At the r2SCAN level, an O atom (bonded to 1 In and 2 Ga; 2.74 Å from the defect) at an O vacancy holding one H (charge -1; as H on metal; the missing O was bonded to 1 In, 1 Ga and 1 Zn; nearest metals Ga at 1.8 Å, Zn at 2.1 Å, In at 2.6 Å, Zn at 3.0 Å and Ga at 3.2 Å) in amorphous In-Ga-Zn-O (In:Ga:Zn = 1:2:1) (remark: such values missed their lab check; a learned potential made the glass; it may ionize in a larger cell; metals trap two of the electrons, and in HSE06 such forms are almost never as stable as charge +1) shows a quadrupole coupling C_Q of ¹⁷O of 6.10 MHz and a field-gradient asymmetry η of 0.41.